First-principles data

crystal; symmetry; method; remark; energy by which the lowest direct gap exceeds the band gap with the DD-r2SCANH functional [eV]
Al5Sb3Te3; Cm; DD-r²SCANH with spin-orbit coupling; -; 0.22
SmZn3P3; P63/mmc; DD-r²SCANH; 4f levels left out; 1.15
cubic lead(II) titanate; Pm-3m; DD-r²SCANH with spin-orbit coupling; -; 0.02
zinc-blende GaP; F-43m; DD-r²SCANH with spin-orbit coupling; -; 0.56
Na4Ge2Se5; P-1; DD-r²SCANH with spin-orbit coupling; -; 0.04
ordered AgAlTe1.5Se0.5; C2; DD-r²SCANH with spin-orbit coupling; -; 0.00
Al4TiO8; C2/m; DD-r²SCANH; -; 0.02
TlScO2; Pmmn; DD-r²SCANH with spin-orbit coupling; -; 0.00
Zr2N2Se; P63/mmc; DD-r²SCANH with spin-orbit coupling; -; 1.30
Ca3AlAs3; Pnma; DD-r²SCANH with spin-orbit coupling; -; 0.00
Tl2MoO4; C2; DD-r²SCANH with spin-orbit coupling; -; 0.20
Sr6P3N; R-3; DD-r²SCANH with spin-orbit coupling; -; 0.21
monoclinic gallium monotelluride; -; DD-r²SCANH with spin-orbit coupling; -; 0.02
Zn2HfO4; C2/m; DD-r²SCANH with spin-orbit coupling; -; 0.00
Zn2SiTe4; I-4; DD-r²SCANH with spin-orbit coupling; -; 0.20
LaSbS3; P21/c; DD-r²SCANH with spin-orbit coupling; -; 0.25